Computed values

LDA predicts that In2 S1 Si1 (R3m) has a lattice constant a of 4.255 Å and a lattice constant c of 20.08 Å.

PET-MAD-S 1.6 (machine-learned potential) gives the (001) In1 N2 Y1 surface (I4$_{1}$/amd) (4.6 Å film) a surface energy of 1.1 J/m2.

GW (G0W0@PBEsol) predicts that H4 Li3 Na1 (Pm-3m) has a calculated band gap of 5.3 eV.

LDA gives Ga4 S1 Se3 (P3m1) a calculated widest gap near the Fermi level of 0.717 eV and a calculated gap between filled and empty levels of 0.717 eV.

RPBE gives a Zn$_{Al}$ center (next to 9 Al, 2 Mo and 3 Ru) in Al4 Mo1 Ru1 (Cmmm) (1 in 24) (remark: doubtful: it includes the strain energy of another functional's geometry) a substitution energy of 0.9 eV.

PBE predicts that La3ScIn2 (P-3m1) has an energy of formation of -0.3 eV/atom.

PBE+D3(BJ) predicts that a neutral Se$_{Te}$ center (next to 3 Ga) in Ga1 In1 Se1 Te1 (P3m1) (32-atom cell) has a mean outward shift of the defect site's first shell of neighbours of -0.065 Å and a largest shift of a host atom of 0.066 Å.

vdW-DF-C09 gives the (111) surface plane of awaruite (Ni$_{3}$Fe) (8.1 Å film) (remark: doubtful: it includes the strain energy of another functional's geometry) a surface energy of 2.8 J/m2.

SevenNet-l3i5 (machine-learned potential) gives TaNbC (P3m1) a bulk modulus of 220 GPa.

HSE06 gives an In$_{Cd}$ center in Cd1 Te1 (I-4m2) (under +0.75% of biaxial strain in the (001) plane, 1 in 16) a net spin moment of the cell of 0.997 μB and a largest spin moment on one atom of 0.098 μB.

PBEsol gives the (110) B2 RuSi surface (8.3 Å film) a density of states within about 0.2 eV of the Fermi level of 0.436 states/eV per atom.

r2SCAN gives Bi2 Fe1 Mn1 O6 (R3) a largest spin moment on one atom of 3.726 μB.

PBEsol gives a Zr$_{Ti}$ center (site 2 of 2) in Hf1 N4 Ti3 (R-3m) (1 in 12) a lattice constant a of 3.056 Å, a lattice constant c of 29.72 Å, a mean distance from the doped site to its 6 nearest neighbours of 2.198 Å and a change in volume per atom of 1.778 %.

PBE predicts that K1 Sb1 Se2 (P2/c) has an energy of formation of -0.7 eV/atom.

PBE gives Al substituting for Si in HfSiC2 (R3m) (1 in 7) (remark: doubtful: the k-points may have missed a band edge, or a crossing of bands) a calculated widest gap near the Fermi level of 1.360 eV and a calculated gap between filled and empty levels of 0.000 eV.

r2SCAN predicts that Cu5 Ni2 (C2/m) has a lattice constant a of 8.306 Å, a lattice constant b of 2.504 Å, a lattice constant c of 7.523 Å, a density of 9.280 g/cm³, a mean distance to the nearest neighbour of 2.487 Å and a β of the conventional cell of 95.72 °.